Calculated properties

- native oxide of molybdenum, modeled as amorphous MoO3 with 4.1 OH per nm², inhibitor layer of acetic acid (bound by AcOH + OH* → C2H3O2* + H2O), 1.46 nm² supercell: ωB97M-V//r2SCAN+rVV10 (remark: r2SCAN+rVV10 missed its lab check on layers' densities and losses; one patch of a glass that a learned potential made; the full layer is unfavourable at 200 °C and 100 Pa) differential adsorption reaction energy per molecule, 3.4 → 4.1 molecules/nm² (negative = exothermic) 0.47 eV
- hydroxylated (0001) surface of α-Al2O3 with a bridging OH coverage of 15.3 per nm², ordered monolayer of the silanetriol C2H8O3Si (O-H* + R-Si(OH)3 → O-Si(OH)2R* + H2O, R = ethyl): r2SCAN+rVV10 on rev-vdW-DF2 geometries (remark: not checked against measurements; the silanes aren't cross-linked; a small difference, which magnifies errors) differential reaction energy per molecule from 3.41 to 5.11 molecules/nm² (negative = favorable) 0.9 eV
- β-Si3N4(0001) surface terminated with 6.0 OH nm⁻² and 6.0 NH nm⁻², inhibitor layer of butanal (bound by butanal + H* → C4H9O*), 1.50 nm² supercell: rev-vdW-DF2//r2SCAN+rVV10 (remark: r2SCAN+rVV10 missed its lab check on layers' densities and losses; the slab has a lower form; this layer may not form) differential adsorption reaction energy per molecule, 0 → 0.7 molecules/nm² (negative = exothermic) -0.76 eV, differential adsorption reaction energy per molecule, 0.7 → 1.3 molecules/nm² (negative = exothermic) -0.77 eV, differential adsorption reaction energy per molecule, 1.3 → 2 molecules/nm² (negative = exothermic) -0.79 eV, differential adsorption reaction energy per molecule, 2 → 2.7 molecules/nm² (negative = exothermic) -0.57 eV, differential adsorption reaction energy per molecule, 2.7 → 3.3 molecules/nm² (negative = exothermic) -0.50 eV, differential adsorption reaction energy per molecule, 3.3 → 4 molecules/nm² (negative = exothermic) -0.37 eV
- bare Cu(100) substrate, ordered monolayer of the phosphonic acid C6H7O3P (R-PO(OH)2 → RPO3* + H2, R = phenyl): r2SCAN+rVV10 on rev-vdW-DF2 geometries (remark: not checked against measurements; a small difference, which magnifies errors) differential reaction energy per molecule from 3.94 to 4.51 molecules/nm² (negative = favorable) -0.1 eV, differential reaction energy per molecule from 4.51 to 5.26 molecules/nm² (negative = favorable) 3.2 eV